[HSE] ordered Mg₀.₂Cd₀.₈S₀.₆Te₀.₂Se₀.₂ (space group No. 6): computed band gap = 1.30 eV
[DD-r²SCANH] Sc₂VAsO₈ (space group No. 119): computed band gap = 5.62 eV
[TM] SrCa2Au (space group Pnma), (010) surface, 14.9 Å film: computed band gap = 0.00 eV
[HSEsol] Zr4CN3 (space group P4/mmm), (110) surface, 9.2 Å film: computed band gap = 0.00 eV